Simulation summary

crystal; symmetry; method; BSE-calculated cross-section σ at the first peak of the chlorine K-edge NEXAFS spectrum [Mb]
(ClO2)PF6; C2/c, No. 15; the Bethe-Salpeter equation for an X-ray absorption spectrum (on r2SCAN's bands); 0.47